First-principles data

| formula | space group | system | theory | result |
|---|---|---|---|---|
| CaMg2Bi2 | P-3m1 | - | PBE+D3 | calculated smallest valence-to-conduction band gap at the same k-point 0.549 eV |
| cubic intermetallic Cd3Bi2 | Pn-3m | - | PBE | E_form 0.16 eV per atom |
| monoclinic tin rhenium selenide (SnReSe4) | P2/m | at a pressure of 1.5 GPa | PBE | magnetization M 0.00 μB per atom |
| trigonal SnGe4Si | P3m1 | ε_biax = -0.75% in the (11-20) plane | GFN1-xTB (tight binding) | energy difference ΔE with respect to the unstrained lattice 1.022 meV/atom; average of the two in-plane principal stresses (tension taken as positive) -0.896 GPa |